Calculated properties

Within r²SCAN, BaIr2GeP (#107) is found to have a ρλ along the worst axis of 33.0 ×10⁻¹⁶ Ω m².

In6S7 (#11) was studied in r²SCAN, where its average Bader volume per In atom equals 19.0 Å³ and its average Bader volume per S atom equals 27.2 Å³.

monoclinic double perovskite Sr2YbNbO6 was studied in r²SCAN, where its magnetization M equals 0.0 Bohr magnetons per atom.

Within r2SCAN+rVV10, C22H22Cl2S2 (P-1) is found to have an occupied Cl 3p band centre relative to the VBM of -4.12 eV.